| formula | symmetry | functional | rigidity modulus [GPa] | tensile modulus [GPa] |
|---|---|---|---|---|
| Hf2Nb2C3As2 | R-3m | r2SCAN meta-GGA | 116 | 292 |